DFT results

Task: estimate the PBEsol result for Sb2O5 [Cmmm].
Answer: density of states within about 0.4 eV of the Fermi energy 0.210 states/eV per atom and energy per atom referenced to the C2/c structure 107.1 meV per atom

Task: estimate the PBEsol result for CoMnV6 [Cmmm] (ordered, space group P4/mmm).
Answer: density of states within about 0.4 eV of the Fermi energy 0.864 states/eV per atom